{"formula": "InGaZnO4", "sg": "P2/m", "case": "Zn on Ga's site next to a vacancy of Ga, with its cations ordered, net spin 1 μB at charge -1 and 0 μB at charge -2", "xc": "r2SCAN", "remark": "one charge is never the lowest (negative U); the spin is unsure; the pair isn't bound at some charges; one vibration describes it poorly; such values missed their lab check", "effective phonon energy ħΩ in charge state -1, along the -1/-2 configuration coordinate [meV]": 17, "mean number of phonons emitted (Huang–Rhys factor) on relaxing in charge state -2 from the charge -1 geometry": 66, "effective phonon energy ħΩ in charge state -2, along the -1/-2 configuration coordinate [meV]": 19}
{"formula": "alpha-quartz silica", "sg": "P3221", "case": "Hf dopant on a Si site complexed with F in an interstitial position (Hf_Si–F_i), spin magnetic moments of 1 and 0 μB in charge states 0 and -1, respectively, metastable in charge state 0", "xc": "r2SCAN", "remark": "such values missed their lab check", "effective phonon energy ħΩ in charge state 0, along the 0/-1 configuration coordinate [meV]": 31, "lattice relaxation energy in charge state -1, starting from the relaxed structure of charge state 0 [eV]": 1.96, "mean number of phonons emitted (Huang–Rhys factor) on relaxing in charge state -1 from the charge 0 geometry": 57, "effective phonon energy ħΩ in charge state -1, along the 0/-1 configuration coordinate [meV]": 30, "photoluminescence linewidth at 0 K for recombination of a conduction-band electron with the defect in charge state 0 [eV]": 0.79}
{"formula": "zinc-blende ZnSe", "sg": "F-43m", "case": "Au dopant on a Zn site (Au_Zn), spin state with total moment 2 μB for defect charge +1 and 1 μB for defect charge 0", "xc": "DD-r2SCAN", "remark": "such values missed their lab check", "effective phonon energy ħΩ in charge state +1, along the +1/0 configuration coordinate [meV]": 7, "lattice relaxation energy in charge state 0, starting from the relaxed structure of charge state +1 [eV]": 0.19, "mean number of phonons emitted (Huang–Rhys factor) on relaxing in charge state 0 from the charge +1 geometry": 22, "effective phonon energy ħΩ in charge state 0, along the +1/0 configuration coordinate [meV]": 6, "photoluminescence linewidth at 0 K for recombination of a conduction-band electron with the defect in charge state +1 [eV]": 0.11}
{"formula": "monoclinic HfO2", "sg": "P21/c", "case": "Lu on Hf's site next to Lu on Hf's site, net spin 1 μB at charge -1 and 0 μB at charge -2, in a metastable form at charge -1", "xc": "r2SCAN", "remark": "one charge is never the lowest (negative U); the pair isn't bound at some charges; such values missed their lab check", "effective phonon energy ħΩ in charge state -1, along the -1/-2 configuration coordinate [meV]": 25, "lattice relaxation energy in charge state -2, starting from the relaxed structure of charge state -1 [eV]": 0.34, "mean number of phonons emitted (Huang–Rhys factor) on relaxing in charge state -2 from the charge -1 geometry": 5.4, "effective phonon energy ħΩ in charge state -2, along the -1/-2 configuration coordinate [meV]": 31, "photoluminescence linewidth at 0 K for recombination of a conduction-band electron with the defect in charge state -1 [eV]": 0.38}